{"formula": "monoclinic H3CuZnO3Cl", "sg": "P21/m, #11", "xc": "Hartree-Fock", "largest spin moment on one atom [μB]": 0.932}